According to HSE06 at r2SCAN's lattice, the (Cl_{O} + H_{i}) complex in α-aluminum oxide (defect charge 0, C1 point symmetry) has a d_min(H–Al) at the defect (80-atom host supercell, 1 k-point) of 1.548 angstrom.